Simulation summary

* Mg on Si's site in free-standing monolayer MoSi2N4: hybrid DFT (HSE06) (remark: such values missed their lab check) transition level above valence band (0/-1) 0.56 eV, transition level below conduction band (0/-1) 1.72 eV, transition level relative to the vacuum level (0/-1) -5.23 eV
* Fe interstitial impurity inside a free-standing trigonal-prismatic (2H) WSe₂ monolayer: rev-vdW-DF2 (remark: the same atoms are lower as another defect; such values missed their lab check) transition level above valence band (0/-1) 1.04 eV, transition level below conduction band (0/-1) 0.56 eV, transition level relative to the vacuum level (0/-1) -4.28 eV
* N on O's site in amorphous In-Ga oxide (In:Ga = 1:5), at an O site originally bonded to Ga at 1.85 Å, Ga at 1.86 Å, In at 2.18 Å: DFT (r2SCAN) (remark: a learned potential made the glass; not checked against measurements, and a related check on crystals missed; one site in one model) transition level above valence band (+1/-1) 1.25 eV
* wurtzite GaN (P63mc), Ni on Ga's site: r2SCAN with HSE06 band edges (remark: less sure for a partly filled d or f shell; the host's gap may be too narrow; this method missed its lab check) transition level above valence band (0/-1) 2.12 eV, transition level below conduction band (0/-1) 1.09 eV